Computed values

Within r2SCAN, Cd<sub>4</sub>SSe<sub>3</sub> [P3m1, trigonal] is found to have an a-axis length of 4.295 Å, a length of lattice vector c of 14.01 Å, a crystal density of 5.333 g cm⁻³ and a nearest-neighbor distance averaged over all atoms of 2.612 Å.
Within PET-OMat-S (machine-learned potential), Ca<sub>2</sub>Si (dicalcium silicide) [Fm-3m, cubic] is found to have a lowest ω<sub>opt</sub>(Γ) (< 0 if imaginary) of 186.8 cm-1.